Simulation summary

Formula & Symmetry & Method & Remark & Result \\
\hline
Ba2Mn2O5 & Imma, orthorhombic & r2SCAN+U & may be too low, without LO-TO splitting & highest phonon frequency ω_max 602 cm^-1 \\
CuCd2GaTe4 & I-42m & r2SCAN+rVV10 & - & highest phonon frequency ω_max 206 cm^-1; highest Γ-point LO phonon wavenumber 206 cm^-1; mean vibrational frequency 116 cm^-1; ΘD from the first moment of the phonon DOS 222 K; widest gap in the phonon density of states 8 cm^-1; zero-point energy 21.5 meV atom⁻¹ \\
Na2CN2 & C2/m & r²SCAN & - & highest phonon frequency ω_max 2152 cm^-1; highest Γ-point LO phonon wavenumber 2152 cm^-1; mean vibrational frequency 459 cm^-1; ΘD from the first moment of the phonon DOS 881 K; widest gap in the phonon density of states 700 cm^-1; zero-point energy 85.4 meV atom⁻¹ \\
Na2ZnSi2O6 & Fdd2, orthorhombic & r²SCAN & - & highest phonon frequency ω_max 1093 cm^-1; highest Γ-point LO phonon wavenumber 1093 cm^-1; mean vibrational frequency 431 cm^-1; ΘD from the first moment of the phonon DOS 828 K; widest gap in the phonon density of states 199 cm^-1; zero-point energy 80.2 meV atom⁻¹ \\
monoclinic ZnSiO3 pyroxene & - & r²SCAN & - & highest phonon frequency ω_max 1125 cm^-1; highest Γ-point LO phonon wavenumber 1125 cm^-1; mean vibrational frequency 461 cm^-1; ΘD from the first moment of the phonon DOS 885 K; widest gap in the phonon density of states 50 cm^-1; zero-point energy 85.7 meV atom⁻¹ \\
Ca2Cu2ZrS5 & C2/m & r²SCAN & may be too low, without LO-TO splitting & highest phonon frequency ω_max 342 cm^-1 \\
CeN & Fm-3m, cubic & r²SCAN & - & highest phonon frequency ω_max 349 cm^-1; mean vibrational frequency 212 cm^-1; ΘD from the first moment of the phonon DOS 407 K; widest gap in the phonon density of states 39 cm^-1; zero-point energy 39.5 meV atom⁻¹; cv at 298 K 0.294 kJ/(kg K) \\
PtRu2O6 & P-3m1 & r²SCAN & may be too low, without LO-TO splitting & highest phonon frequency ω_max 746 cm^-1 \\
C5A3 (Ca5Al6O14) & - & r²SCAN & - & highest phonon frequency ω_max 945 cm^-1; highest Γ-point LO phonon wavenumber 945 cm^-1; mean vibrational frequency 419 cm^-1; ΘD from the first moment of the phonon DOS 804 K; widest gap in the phonon density of states 36 cm^-1; zero-point energy 77.9 meV atom⁻¹ \\
CuRuF6 & P-1, triclinic & r²SCAN & may be too low, without LO-TO splitting & highest phonon frequency ω_max 643 cm^-1 \\
Cu2ZnMnTe4 & I-42m, tetragonal & r2SCAN+rVV10 & - & highest phonon frequency ω_max 218 cm^-1; mean vibrational frequency 126 cm^-1; ΘD from the first moment of the phonon DOS 241 K; widest gap in the phonon density of states 25 cm^-1; zero-point energy 23.3 meV atom⁻¹; cv at 298 K 0.254 kJ/(kg K) \\
3R-CuAlO2 & - & r²SCAN & - & highest phonon frequency ω_max 881 cm^-1; highest Γ-point LO phonon wavenumber 881 cm^-1; mean vibrational frequency 420 cm^-1; ΘD from the first moment of the phonon DOS 806 K; widest gap in the phonon density of states 0 cm^-1; zero-point energy 78.1 meV atom⁻¹ \\
Ba3ZnTiWO9 & P63mc & r²SCAN & - & highest phonon frequency ω_max 827 cm^-1; highest Γ-point LO phonon wavenumber 827 cm^-1; mean vibrational frequency 306 cm^-1; ΘD from the first moment of the phonon DOS 586 K; widest gap in the phonon density of states 12 cm^-1; zero-point energy 56.8 meV atom⁻¹ \\
Ba2CaGa2As4 & C2/m, monoclinic & r2SCAN+rVV10 & may be too low, without LO-TO splitting & highest phonon frequency ω_max 274 cm^-1 \\
SrPdIn4 & Cmcm, orthorhombic & r²SCAN & - & highest phonon frequency ω_max 182 cm^-1; mean vibrational frequency 99 cm^-1; ΘD from the first moment of the phonon DOS 191 K; widest gap in the phonon density of states 0 cm^-1; zero-point energy 18.5 meV atom⁻¹; cv at 298 K 0.224 kJ/(kg K) \\
Bi7O5F11 & C2, monoclinic & r²SCAN & - & highest phonon frequency ω_max 617 cm^-1; highest Γ-point LO phonon wavenumber 617 cm^-1; mean vibrational frequency 227 cm^-1; ΘD from the first moment of the phonon DOS 435 K; widest gap in the phonon density of states 24 cm^-1; zero-point energy 42.2 meV atom⁻¹ \\